First-principles data

amorphous SiO2 with 4.1 OH per nm², reaction O-H* + WCl5 → O-WCl4* + HCl at a full inhibitor layer of bis(dimethylamino)dimethylsilane (bound by SiMe2(NMe2)2 + H* → SiC4H12N* + C2H7N; 2.1 per nm²), 1.45 nm² cell, gas at 10 Pa by transition-state theory on HSE06-D3(BJ)//r2SCAN+rVV10 (remark: not checked against measurements; an unconfirmed saddle; one patch of a glass that a learned potential made; the slab has a lower form; with estimated vibrations) → common logarithm of the net per-site reaction rate in s⁻¹ at 250 °C, competition from other reactions ignored -1.3, common logarithm of the net per-site reaction rate in s⁻¹ at 400 °C, competition from other reactions ignored -1.0, common logarithm of the net per-site reaction rate in s⁻¹ at 550 °C, competition from other reactions ignored -0.8
free pair of neutral scandium and indium atoms, lowest state found, referenced to the free atoms by scalar-relativistic CCSD(T) (remark: not checked against measurements) → potential energy of interaction with the atoms 1.3 Å apart 48.48 eV, potential energy of interaction with the atoms 1.4 Å apart 33.52 eV, potential energy of interaction with the atoms 1.5 Å apart 23.03 eV, potential energy of interaction with the atoms 1.6 Å apart 15.89 eV, potential energy of interaction with the atoms 1.8 Å apart 7.534 eV, potential energy of interaction with the atoms 2.2 Å apart 1.195 eV
MoF6* dissociation to MoF5* + F* on F/Mo(110) with an initial coverage of 7.1 F atoms/nm², slab cell with a surface area of 1.12 nm² by harmonic transition-state theory on RPBE//rev-vdW-DF2 (remark: the layer rearranges into a higher form than its reference, and a lower one may exist; no saddle, as the path falls straight to the products; further bonds break past the saddle) → log10 of the reactive sticking probability at 300 °C, assuming no blocking by the layer -6.0
Cl_O in a-InGaZnO4, O site originally coordinated by two Ga at 1.89 and 1.89 Å and one In at 2.20 Å by HSE06 (relaxed in HSE06) (remark: a learned potential made the glass; not checked against measurements; one site in one model) → energy of reaction of ½Cl2 with the oxygen vacancy of charge 0 to give a filled site of charge +1 (Fermi level at the bottom of the conduction band, negative if energetically favourable) -1.53 eV, energy of reaction of ½Cl2 with the oxygen vacancy of charge +2 to give a filled site of charge +1 (Fermi level at the bottom of the conduction band, negative if energetically favourable) -0.83 eV
o-HfO2 (Pca2_1, No. 29), W_Hf by r2SCAN (remark: the spin is unsure) → unpaired electron count at charge -4 0.0, m_loc(W), q = +1, PAW-sphere projection 0.85 μ_B, m_loc(W), q = 0, PAW-sphere projection 1.68 μ_B, m_loc(W), q = -1, PAW-sphere projection 2.43 μ_B, m_loc(W), q = -2, PAW-sphere projection 1.66 μ_B, m_loc(W), q = -3, PAW-sphere projection 0.89 μ_B
reaction Hf(CH3NCH2)(N(CH3)2)3* → Hf(N(CH3)2)3* + CH3NCH2* on Hf/N-terminated HfN(100) by RPBE//rev-vdW-DF2 (remark: the program warned about an electronic state; no saddle, as the path falls straight to the products) → ΔE_max of the proposed path vs. adsorbed reactant 1.24 eV
(110)-oriented rock-salt SrO/BaO superlattice, 2 and 1 cation planes in turn, stress-free, space group Immm, pseudocubic axes a ≤ b, single domain at 0 K and fixed strain by r2SCAN+rVV10 with PBEsol's Born charges and ε∞ (remark: not checked against measurements) → average total (electronic + ionic) dielectric constant 27.9, out-of-plane static dielectric constant 23.8, static relative permittivity along the a axis 28.0, static εr along b 28.0, c-axis static κ 27.7
a-Si3N4 surface bearing 4.3 NH2 groups and 4.3 NH groups per nm², dicarbonyl(cyclopentadienyl)(ethyl)ruthenium adsorbed, supercell area 1.16 nm², p_gas = 10 Pa by transition-state theory on optB88-vdW//r2SCAN+rVV10 (remark: not checked against measurements; one patch of a glass that a learned potential made; the slab has a lower form) → log10 θeq of the intact molecule at 250 °C, neglecting reactions -5.6
an extra Sn atom in amorphous Ta50Si20N30, relaxed from the largest voids, mean over sites by PBEsol on r2SCAN geometries (remark: not checked against measurements; a learned potential made the glass) → solution energy relative to bulk Sn 1.65 eV
thermal Ir ALD on Ir(111) with (EtCp)Ir(COD) as the precursor, O2 as the first co-reactant and NH3 as the second, doses: 10 Pa for 2 s then 100 Pa for 10 s then 100 Pa for 10 s, with 5 s purges, cod: 1,5-cyclooctadiene by a mean-field microkinetic model on r2SCAN+rVV10//rev-vdW-DF2 (worse than guessing on published processes) (remark: this model missed its lab check; the model has no sink for the precursor's carbon, so any that stays limits growth; no growth of Ir, with solid C favoured; that may be false, as this functional puts deposition too far uphill; not yet steady) → net Ir loading per cycle at T = 100 °C 0.00 atoms/nm²
(111)-oriented Si slab with one Si-H bond per top atom, to which 1.7 HF per nm² is then added, recoil ejection of SiHF2 from the surface, surface-normal impulse toward the vacuum on all of SiHF2, linked to the slab by 1 Si–Si bond, its Si located 0.65 Å below the uppermost atom, 1.15 nm² cell at 0 K by r2SCAN → length of its Si-Si bond to the surface (before the kick) 2.33 Å, mean Si-F bond length within the group (before the kick) 1.60 Å, Si-H bond length within the group (before the kick) 1.48 Å, initial net Bader charge of the group -0.25 e
a 2-atom Rh cluster on bare ZrN(100), unreacted with the surface by RPBE (remark: the same calculation in r2SCAN+rVV10 missed its lab check; the program warned about an electronic state) → energy of the heaped or upright form less the flat-lying form 1.75 eV
N-doped amorphous In-Zn-O (one N_O, In:Zn = 1:3), O site originally coordinated by three Zn (1.93, 2.02, 2.03 Å) and one In (2.11 Å), EF at the CBM, referenced to ½N2 and ½O2 by HSE06 (remark: a learned potential made the glass; not checked against measurements, and a related check on crystals missed; a single hole may be bound too weakly; one site in one model) → E_f (q = 0) 4.40 eV
amorphous In-Ga-O with In:Ga = 3:1, O atom (neighbours In at 1.99 Å (which has 4 O), In at 2.05 Å (5 O), In at 2.13 Å (6 O); 2.01 Å from the defect) at an O vacancy (charge +2; the missing O was bonded to 3 In; nearest metals In at 2.2 Å, In at 2.3 Å, In at 2.3 Å, In at 3.6 Å and In at 3.6 Å) by HSE06 on r2SCAN geometries (remark: such values missed their lab check; a learned potential made the glass) → ¹⁷O NMR quadrupolar coupling parameter C_Q 5.93 MHz, quadrupole asymmetry parameter η 0.31
amorphous Al2O3 with 7.2 F per nm², reaction Al(py)2* + 3 F* → Al vacancy + AlF3(py)2(g) (py = pyridine) at a top Al atom (originally bonded to 2 O and 2 F), 1.11 nm² cell by rev-vdW-DF2//r2SCAN+rVV10 (remark: not checked against measurements; a state may be metastable; crowded by its periodic images; one patch of a glass that a learned potential made; the surface is metastable, as it has a lower form) → energy required for desorption of the etch product 2.65 eV
clean ruthenium (0001) surface, reaction Ru(dmpd)2 → C14H21Ru* + H* (by C-H scission; Ru(dmpd)2 = bis(2,4-dimethylpentadienyl)ruthenium) at a full inhibitor layer of acetylacetone (enol) (bound by Hacac → C5H7O2* + ½ H2; 2.5 per nm²), less one molecule per cell,, supercell area 1.57 nm², p_gas = 10 Pa by transition-state theory on optB88-vdW//r2SCAN+rVV10 (remark: not checked against measurements; with estimated vibrations) → Arrhenius activation energy at 250 °C, relative to the adsorbed state 0.69 eV, log10 of the rate constant from the adsorbed state in s⁻¹ at 250 °C 5.7, log10 of the backward rate constant (s⁻¹) at 250 °C 7.0, log10 of the reactive sticking coefficient at 250 °C -2.8
amorphous Ga-Zn-O with Ga:Zn = 1:2, Zn atom (bonded to 4 O; 3.72 Å from the defect) at an O vacancy (charge 0; the missing O was bonded to 4 Zn; nearest metals Zn at 1.5 Å, Zn at 1.5 Å, Zn at 1.8 Å, Ga at 2.9 Å and Zn at 3.0 Å) by LAK on r2SCAN geometries (remark: such values missed their lab check; a learned potential made the glass) → ⁶⁷Zn NMR quadrupolar coupling parameter C_Q -8.9 MHz
a shorted capacitor of polar (Pca21) ZrO2 (111) between W-ended WN(0001) electrodes, 6 cation planes thick, NiAs-type WN strained to fit the film, abrupt single-domain model, polarization counted from cubic fluorite by RPBE on r2SCAN+rVV10 geometries (remark: the same calculation in r2SCAN+rVV10 missed its lab check; includes any change in the interface's bonding) → change in the interfacial barrier EC − EF on ferroelectric switching (P away from minus toward the electrode) -0.55 eV
gas-phase reaction Pt(CO)3(SMe2) → Pt(CO)3 + Me2S by r2SCAN-D4//PBE0-D3(BJ) (remark: not checked against measurements) → bond strength as the dissociation enthalpy at T = 298 K 49.1 kJ mol⁻¹
Sr2PbGe2 (Cmmm, No. 65), r²SCAN geometry, a < c < b setting by r2SCAN → product of bulk resistivity and electron mean free path for current along a, with constant mean free path 20.4 ×10⁻¹⁶ Ω m², ρ₀λ product along b (constant mean free path approximation) 29.7 ×10⁻¹⁶ Ω m², ρλ along the c axis at constant λ 22.9 ×10⁻¹⁶ Ω m², ρ×λ figure of merit (constant mean free path, from the isotropic average of the conductivity tensor) 23.7 ×10⁻¹⁶ Ω m²
interstitial H in amorphous In-Ga-Zn oxide (In:Ga:Zn = 4:1:1), mean over sites by HSE06 (relaxed in HSE06) (remark: a learned potential made the glass; not checked against measurements; the RPA puts such levels lower in energy; some of its traps are shallow in r2SCAN, and may ionise in a larger cell) → transition level ε(+/-) measured down from the CBM -0.85 eV, energy of the conduction band minimum relative to the (+1/-1) transition level, after any downhill hop at each charge -0.86 eV
LaNi9Si2 (I4_1/amd, No. 141), r2SCAN-relaxed structure by LAK → mean Fermi velocity vF 2.95 ×10⁵ m/s
2H-MoS2, C_S, 2H polytype, at the measured lattice, charge 0, atom: S with 3 Mo at 2.44 Å and 1 C at 2.54 Å, 2.5 Å from the defect by r2SCAN → S Bader charge q (ground state) -0.57 e, S Bader charge variation ΔQ with respect to the perfect lattice 0.06 e
dual cation-doped m-Hf0.5Zr0.5O2 (P21/c) with Gd on 12.5% and Ce on 6.25% of cation sites and charge-compensating vacancies on 3.12% of O sites, 0 GPa, Hf13Zr13Gd4Ce2O62 quasirandom supercell, single configuration by r2SCAN → mean static k value at fixed strain 19.9, minimum principal static dielectric constant (clamped, constant strain) 17.6, median principal value of the static relative permittivity tensor, constant strain 20.3, largest principal static dielectric constant at fixed strain 21.7